Q: What does HSE06 give for the (001) face of Au₅Zn₂ (space group No. 15) (11.0 Å thin film)?
A: The vacuum work function is 4.68 eV.

Task: estimate the r2SCAN result for the (112̄0) face of UAuSn (space group No. 194) (7.5 Å thin film).
Answer: vacuum work function 3.94 eV

Task: estimate the r²SCAN+D3(BJ)-ATM result for the (101̄1) face of Y₄Ir₂Pd (space group No. 166) (12.3 Å thin film).
Answer: vacuum work function 2.85 eV

Task: estimate the HSE06 result for a film with its surfaces parallel to the (001) planes of RhPt₂ (around 12 Å in thickness).
Answer: vacuum work function 5.59 eV

Q: What does r2SCAN give for the (001) face of SrCuSn₂ (space group No. 63) (4.5 Å thin film)?
A: The vacuum work function is 3.75 eV.

Task: estimate the LDA result for the (11-20) surface of Co2BiO6 (space group P-31m) (9.7 Å film).
Answer: vacuum work function 6.37 eV

Q: What does r2SCAN give for a film with its surfaces parallel to the (101̄0) planes of Mn₂Ge (~14 Å thick, outermost Mn replaced by Fe) (remark: doubtful)?
A: The vacuum work function is 4.47 eV.

Q: What does HISS give for the (110) surface of LiScIrSb (space group F-43m) (6.8 Å film) (remark: doubtful)?
A: The vacuum work function is 2.45 eV.

Task: estimate the r2SCAN result for the (110) face of PdNi₃ (space group No. 123) (3.6 Å thin film).
Answer: vacuum work function 4.96 eV

Q: What does r²SCAN+SOC give for the (001) face of CaZnSn (space group No. 62) (11.9 Å thin film)?
A: The vacuum work function is 2.50 eV.

Q: What does r²SCAN+SOC give for the (010) surface of LaSc2Ga4 (space group Immm) (8.3 Å film)?
A: The vacuum work function is 3.67 eV.

Task: estimate the LDA+SOC result for the (0001) face of CrRu₃ (space group No. 194) (8.4 Å thin film).
Answer: vacuum work function 5.12 eV

Task: estimate the PBEsol+SOC result for the (100) face of U₂Ir₂Sn (space group No. 127) (7.6 Å thin film) (remark: doubtful).
Answer: vacuum work function 3.36 eV

Task: estimate the HSE06 result for the (100) face of V₁₀Mo (space group No. 12) (10.6 Å thin film).
Answer: vacuum work function 3.59 eV

Task: estimate the LDA result for a film with its surfaces parallel to the (001) planes of Ta₅Mo₂ (slab thickness ca. 14 Å, Miller indices {310} in the underlying cubic lattice, Nb substitution at the outermost Ta positions).
Answer: vacuum work function 3.43 eV

Task: estimate the LDA result for the (010) face of HfPdSi₂ (space group No. 26) (13.9 Å thin film).
Answer: vacuum work function 3.14 eV

Task: estimate the mBEEF result for an ultrathin sheet of MoVTe₄ (space group No. 8) (thickness of 2 layers) (remark: doubtful).
Answer: vacuum work function 5.09 eV

Q: What does HSE06 give for a film with its surfaces parallel to the (100) planes of VPd₂ (~12 Å thick, outermost Pd replaced by Pt)?
A: The vacuum work function is 4.73 eV.

Task: estimate the HSE06 result for the (10-10) surface of SrIrZn2 (space group P63/mmc) (3.7 Å film).
Answer: vacuum work function 3.78 eV

Task: estimate the r2SCAN result for the (100) face of Cu₂SnTe₃ (space group No. 44) (6.5 Å thin film).
Answer: vacuum work function 4.88 eV

Q: What does r²SCAN+SOC give for the (100) face of RhGa₃ (space group No. 136) (16.2 Å thin film)?
A: The vacuum work function is 4.62 eV.

Q: What does r2SCAN give for the (100) face of CaHfIr (space group No. 129) (9.0 Å thin film)?
A: The vacuum work function is 3.28 eV.

Task: estimate the PBEsol result for the (001) face of PdAgO₂ (space group No. 10) (8.4 Å thin film).
Answer: vacuum work function 5.58 eV

Q: What does HSE06 give for the (110) face of TiMoSi₄ (space group No. 12) (10.1 Å thin film)?
A: The vacuum work function is 4.02 eV.

Q: What does PBEsol give for the (112̄0) face of CaYSeS (space group No. 160) (4.0 Å thin film)?
A: The vacuum work function is 2.61 eV.

Q: What does HSE06 give for the (101) face of Fe₅Co₃Pd₂ (space group No. 123) (5.4 Å thin film)?
A: The vacuum work function is 4.16 eV.

Q: What does HSE06 give for a film with its surfaces parallel to the (110) planes of Mg₂Sc₃Ni₂ (roughly 11 angstroms thick, using the ordered phase's crystallographic axes, outermost magnesium atoms replaced by indium)?
A: The vacuum work function is 3.89 eV.

Q: What does vdW-DF3-opt2 give for the (101̄0) face of Y₂ZrN₃ (space group No. 164) (11.6 Å thin film)?
A: The vacuum work function is 3.63 eV.

Task: estimate the LDA result for the (110) surface of Pt5Al (space group P4/mmm) (5.9 Å film).
Answer: vacuum work function 5.68 eV

Q: What does LDA give for a film with its surfaces parallel to the (001) planes of Ni₂Al₅ (~10 Å thick, outermost Al replaced by In)?
A: The vacuum work function is 4.73 eV.

Q: What does SG4 give for the (112̄0) face of K₂MgCoH₆ (space group No. 164) (5.7 Å thin film)?
A: The vacuum work function is 2.38 eV.

Task: estimate the r²SCAN+D3(BJ)-ATM result for the (101̄0) face of TiCu₂ (space group No. 191) (3.6 Å thin film).
Answer: vacuum work function 4.82 eV